Calculations on the reaction Ru(C6H6)(chd) → Ru(chd)* + C6H6* (Ru(C6H6)(chd) = (benzene)(1,3-cyclohexadiene)ruthenium) at a full inhibitor layer of butanethiol (bound by BuSH → C4H9S* + ½ H2; 5.6 per nm²), less one molecule per cell, on bare TiN(100) surface (surface cell area 1.78 nm², p = 10 Pa) with transition-state theory on rev-vdW-DF2//r2SCAN+rVV10 (remark: not checked against measurements; from a constrained structure, not a true saddle; its electronic state is in doubt; the final products' energy is unknown; the inhibitors move aside, over an unknown barrier; the reference layer relaxed to a lower form; with estimated vibrations) yield a log10 of the net rate per site in s⁻¹, ignoring competing reactions (150 °C) of -48.8, a log10 of the net rate per site in s⁻¹, ignoring competing reactions (250 °C) of -39.7 and a log10 of the net rate per site in s⁻¹, ignoring competing reactions (350 °C) of -33.5. Calculations on the reaction O-[C4H12NSi]* + Zr(NMe2)4 → O-Zr(NMe2)3* + [C4H12NSi]NMe2* (Zr(NMe2)4 = tetrakis(dimethylamido)zirconium) at a full inhibitor layer of bis(dimethylamino)dimethylsilane (bound by SiMe2(NMe2)2 + H* → SiC4H12N* + C2H7N; 2.3 per nm²) on hydroxylated monoclinic ZrO2(-111), with 4.5 bridging OH per nm² (1.33 nm² cell, gas at 10 Pa) with transition-state theory on rev-vdW-DF2//r2SCAN+rVV10 (remark: not checked against measurements; from a constrained structure, not a true saddle; the final products' energy is unknown; the reference layer relaxed to a lower form; with estimated vibrations) yield a log10 of the net rate per site in s⁻¹, ignoring competing reactions (150 °C) of -51.8, a log10 of the net rate per site in s⁻¹, ignoring competing reactions (250 °C) of -43.5 and a log10 of the net rate per site in s⁻¹, ignoring competing reactions (350 °C) of -37.8. Calculations on the reaction MoCl5 → MoCl4* + Cl* at a full inhibitor layer of methanesulfonic acid (bound by MeSO3H → CH3SO3* + ½ H2; 6.1 per nm²), less one molecule per cell, on bare W(110) surface (surface cell area 1.48 nm², p = 10 Pa) with transition-state theory on rev-vdW-DF2//r2SCAN+rVV10 (remark: not checked against measurements; from a constrained structure, not a true saddle; the inhibitors move aside, over an unknown barrier; the product can fall back, so it assumes a further step that takes 1 s; with estimated vibrations) yield a log10 of the net rate per site in s⁻¹, ignoring competing reactions (250 °C) of -10.5, a log10 of the net rate per site in s⁻¹, ignoring competing reactions (400 °C) of -6.4 and a log10 of the net rate per site in s⁻¹, ignoring competing reactions (550 °C) of -5.7. Calculations on the reaction [C4H9S]* + MoO2Cl2 → Cl* + [C4H9S]MoO2Cl at a full inhibitor layer of butanethiol (bound by BuSH + OH* → C4H9S* + H2O; 3.1 per nm²), less one molecule per cell, on amorphous Ta2O5 with 4.7 OH per nm² (1.27 nm² cell, gas at 10 Pa) with transition-state theory on HSE06-D3(BJ)//r2SCAN+rVV10 (remark: not checked against measurements; one patch of a glass that a learned potential made; the slab has a lower form; with estimated vibrations) yield a log10 of the net rate per site in s⁻¹, ignoring competing reactions (250 °C) of 4.2, a log10 of the net rate per site in s⁻¹, ignoring competing reactions (400 °C) of 3.9 and a log10 of the net rate per site in s⁻¹, ignoring competing reactions (550 °C) of 3.3. Calculations on the reaction SiMe3Cl → SiMe3* + Cl* (SiMe3Cl = chlorotrimethylsilane) on OH-terminated amorphous Al₂O₃ (7.2 OH nm⁻²) (surface cell area 1.11 nm², p = 10 Pa) with transition-state theory on rev-vdW-DF2//r2SCAN+rVV10 (remark: this method missed its lab check on sticking probabilities; one patch of a glass that a learned potential made; the product can fall back, so it assumes a further step that takes 1 s; the slab has a lower form; with estimated vibrations) yield a log10 of the net rate per site in s⁻¹, ignoring competing reactions (150 °C) of -11.6, a log10 of the net rate per site in s⁻¹, ignoring competing reactions (250 °C) of -12.2, a log10 of the net rate per site in s⁻¹, ignoring competing reactions (350 °C) of -12.5 and a log10 of the net rate per site in s⁻¹, ignoring competing reactions (450 °C) of -12.8. With transition-state theory on optB88-vdW//r2SCAN+rVV10, we obtain for the reaction Mo(CO)5* + H2 → Mo(CO)5(H2) (which leaves the surface) on AlN(0001), with NH2 on three in four of the top Al atoms and NH3 on the rest, carrying the product of Mo(CO)6 → Mo(CO)5* + CO (1.00 nm² cell, gas at 10 Pa) (remark: not checked against measurements; the polar slab has an unscreened field) a log10 of the net rate per site in s⁻¹, ignoring competing reactions (150 °C) of -6.0, a log10 of the net rate per site in s⁻¹, ignoring competing reactions (250 °C) of -4.0, a log10 of the net rate per site in s⁻¹, ignoring competing reactions (350 °C) of -2.6 and a log10 of the net rate per site in s⁻¹, ignoring competing reactions (450 °C) of -1.6. Calculations on the reaction BuSH → SBu* + H* (by S-H scission; BuSH = butanethiol) on disordered RuO₂ layer on Ru(0001), with 3.8 OH per nm² (a model of ruthenium's native oxide) (surface cell area 1.57 nm², p = 10 Pa) with transition-state theory on r2SCAN+rVV10 (remark: this method missed its lab check on sticking probabilities; one patch of a glass that a learned potential made; the product can fall back, so it assumes a further step that takes 1 s) yield a log10 of the net rate per site in s⁻¹, ignoring competing reactions (150 °C) of -1.3, a log10 of the net rate per site in s⁻¹, ignoring competing reactions (250 °C) of -1.1, a log10 of the net rate per site in s⁻¹, ignoring competing reactions (350 °C) of -2.0 and a log10 of the net rate per site in s⁻¹, ignoring competing reactions (450 °C) of -3.7. Calculations on the reaction O-H* + HfCl4 → O-HfCl3* + HCl at a full inhibitor layer of methanesulfonic acid (bound by MeSO3H + OH* → CH3SO3* + H2O; 3.4 per nm²), less one molecule per cell, on amorphous SiO2 with 4.1 OH per nm² (1.45 nm² cell, gas at 10 Pa) with transition-state theory on rev-vdW-DF2//r2SCAN+rVV10 (remark: not checked against measurements; one patch of a glass that a learned potential made; the slab has a lower form; with estimated vibrations) yield a log10 of the net rate per site in s⁻¹, ignoring competing reactions (150 °C) of 0.7, a log10 of the net rate per site in s⁻¹, ignoring competing reactions (250 °C) of 0.4 and a log10 of the net rate per site in s⁻¹, ignoring competing reactions (350 °C) of 0.2. With transition-state theory on optB88-vdW//r2SCAN+rVV10, we obtain for the reaction N-H* + Zr(NMe2)4 → N-Zr(NMe2)3* + HNMe2 (Zr(NMe2)4 = tetrakis(dimethylamido)zirconium) on a-Si₃N₄ slab terminated by NH₂ (4.3 nm⁻²) and NH (4.3 nm⁻²) (surface cell area 1.16 nm², p = 10 Pa) (remark: r2SCAN+rVV10 missed its lab check on sticking probabilities; crowded by its periodic images; includes a surface proton's move; its edge-sharing tetrahedra may be unusually reactive; one patch of a glass that a learned potential made; the slab has a lower form) a log10 of the net rate per site in s⁻¹, ignoring competing reactions (150 °C) of 4.1, a log10 of the net rate per site in s⁻¹, ignoring competing reactions (250 °C) of 2.7, a log10 of the net rate per site in s⁻¹, ignoring competing reactions (350 °C) of 1.2 and a log10 of the net rate per site in s⁻¹, ignoring competing reactions (450 °C) of 0.2. With transition-state theory on r2SCAN+rVV10, we obtain for the reaction Hf(NMe2)4 → HfC8H24N4(H)* (in which the surface's O-H bond parts, with what it took from the surface in brackets; Hf(NMe2)4 = tetrakis(dimethylamido)hafnium) at a full inhibitor layer of (dimethylamino)trimethylsilane (bound by SiMe3(NMe2) + H* → SiC3H9* + C2H7N; 2.5 per nm²), less one molecule per cell, on OH-terminated amorphous HfO₂ (6.7 OH nm⁻²) (surface cell area 1.19 nm², p = 10 Pa) (remark: not checked against measurements; from a constrained structure, not a true saddle; one patch of a glass that a learned potential made; the product can fall back, so it assumes a further step that takes 1 s; with estimated vibrations) a log10 of the net rate per site in s⁻¹, ignoring competing reactions (150 °C) of -5.7, a log10 of the net rate per site in s⁻¹, ignoring competing reactions (250 °C) of -8.6 and a log10 of the net rate per site in s⁻¹, ignoring competing reactions (350 °C) of -10.5. With transition-state theory on r2SCAN+rVV10, we obtain for the reaction SiMe3(NEt2) → C7H18NSi* + H* (by C-H scission; SiMe3(NEt2) = (diethylamino)trimethylsilane) on bare Ru(0001) surface (surface cell area 1.01 nm², p = 10 Pa) (remark: this method missed its lab check on sticking probabilities; assumes that the H is carried off) a log10 of the net rate per site in s⁻¹, ignoring competing reactions (150 °C) of 4.3, a log10 of the net rate per site in s⁻¹, ignoring competing reactions (250 °C) of 4.3, a log10 of the net rate per site in s⁻¹, ignoring competing reactions (350 °C) of 4.2 and a log10 of the net rate per site in s⁻¹, ignoring competing reactions (450 °C) of 4.1. Calculations on the reaction Mo(NtBu)2(NMe2)2 → Mo(NtBu)(NMe2)2* + NtBu* (Mo(NtBu)2(NMe2)2 = bis(tert-butylimido)bis(dimethylamido)molybdenum) at a full inhibitor layer of acetic acid (bound by AcOH → C2H3O* + O* + ½ H2; 3.9 per nm²), less one molecule per cell, on bare Mo(110) (1.54 nm² cell, gas at 10 Pa) with transition-state theory on r2SCAN+rVV10 (remark: not checked against measurements; from a constrained structure, not a true saddle; the inhibitors move aside, over an unknown barrier; with estimated vibrations) yield a log10 of the net rate per site in s⁻¹, ignoring competing reactions (150 °C) of -9.3, a log10 of the net rate per site in s⁻¹, ignoring competing reactions (250 °C) of -8.7 and a log10 of the net rate per site in s⁻¹, ignoring competing reactions (350 °C) of -8.3.